Simulation summary

DFT (r2SCAN) predicts that an O atom (bonded to 3 In and 1 Zn; 2.52 Å from the defect) at interstitial H (charge -1; as H on metal; nearest metals Zn at 1.8 Å, In at 2.0 Å, Zn at 2.1 Å, Ga at 3.1 Å and Ga at 3.4 Å) in a-InGaZnO4 obtained at a quenching rate of 3 K ps⁻¹ (remark: not checked against measurements; a learned potential made the glass; usually not the lowest form at this charge; includes a lasting rearrangement of the glass; without the cell's charged background, about 0.2 eV higher per unit of positive charge; with the core hole its sign may differ) has an initial-state O 1s binding-energy shift (relative to its element's mean in the defect-free film) of -0.15 eV and an initial-state O 1s binding-energy shift (relative to the same atom without the defect) of -0.28 eV.